Mg3P2O8 (R-3m) | PBEsol (remark: doubtful) | hole mass (harmonic mean over directions) 2.338 m_e
PtSnZr2S8 (C2/m), two-dimensional crystal, 2-layer | LDA (remark: doubtful) | hole mass (harmonic mean over directions) 0.492 m_e
W4InScCu2O16 (C2) | r2SCAN | hole mass (harmonic mean over directions) 2.160 m_e
sidorenkite (MnNa3CPO7) | PBEsol (remark: doubtful) | hole mass (harmonic mean over directions) 1.944 m_e
Pb2ZrTiO6 (Amm2) | r2SCAN | hole mass (harmonic mean over directions) 0.576 m_e
ordered Mg0.25Zn0.25Cd0.5O (Amm2) | PBEsol | hole mass (harmonic mean over directions) 0.357 m_e | shear modulus (Hill average) 22.66 GPa | Young's modulus (Hill average) 63.55 GPa | highest zone-centre vibration of the computed cell 566.6 cm⁻¹ | energy of mixing from MgZn3O4 and MgCd3O4 in the Amm2 structure 0.370 meV/atom | Poisson's ratio (Hill average) 0.402
BiK3S4 (Cmc21) | PBE+D3 (remark: doubtful) | hole mass (harmonic mean over directions) 1.672 m_e
Bi2SbAsS4I4 (Pm) | GLLB-SC (remark: doubtful) | hole mass (harmonic mean over directions) 0.774 m_e
BiSi2NbO8 (I-4m2) | r2SCAN | hole mass (harmonic mean over directions) 0.578 m_e
Sc6AlGa3N10 (Amm2) | PBE | hole mass (harmonic mean over directions) 0.307 m_e | energy of mixing from Sc3Ga2N5 and Sc3Al2N5 in the I4/mmm structure 0.549 meV/atom
ordered CsPbI0.5Br2.5 (I4/mmm) | PBE | hole mass (harmonic mean over directions) 0.176 m_e | shear modulus (Hill average) 7.73 GPa | Young's modulus (Hill average) 20.25 GPa | highest zone-centre vibration of the computed cell 150.9 cm⁻¹ | Poisson's ratio (Hill average) 0.311 | longitudinal speed of sound in a polycrystal 2.505 km/s
SiGe3O8 (C2) | PBEsol | hole mass (harmonic mean over directions) 2.724 m_e | energy of mixing from SiO2 and GeO2 in the P41212 structure 7.198 meV/atom